DFT results

* SnHfS2Se2 [C2]: DFT-PBEsol polycrystalline shear wave velocity 1.188 km s⁻¹, elastic Debye temperature θD 127.8 K
* hafnium disulphide (HfS2) [I-42d]: PBE+D3(BJ) polycrystalline shear wave velocity 1.336 km s⁻¹, elastic Debye temperature θD 147.4 K
* ruthenium cobalt platinum silicide (RuCoPtSi6) [P-3m1], ordered, space group P-3m1, 33% unlike pairs: PET-OMat-S (machine-learned potential) polycrystalline shear wave velocity 2.397 km s⁻¹, elastic Debye temperature θD 328.8 K
* wurtzite aluminium antimonide, constrained to the GaSb lattice: DFT-PBE polycrystalline shear wave velocity 2.629 km s⁻¹, elastic Debye temperature θD 280.3 K; vs expt.: unstrained AlSb (F-43m): transverse speed of sound = 2.84 km/s; unstrained AlSb (zincblende, F-43m): Debye temperature = 292 K (300 K)
* lanthanum pyrosilicate (La2Si2O7) [P21/m]: DFT-PBEsol polycrystalline shear wave velocity 3.020 km s⁻¹, elastic Debye temperature θD 411.5 K
* scandium indium aluminum nitride (Sc2InAlN4) [Cmmm]: DFT-PBE polycrystalline shear wave velocity 4.995 km s⁻¹, elastic Debye temperature θD 735.7 K
* aluminium niobate (AlNbO4) [Pbcn]: DFT-PBEsol polycrystalline shear wave velocity 4.785 km s⁻¹, elastic Debye temperature θD 737.3 K
* Al2Ga2B3As7 [I-4m2]: DFT-PBEsol polycrystalline shear wave velocity 3.482 km s⁻¹, elastic Debye temperature θD 433.8 K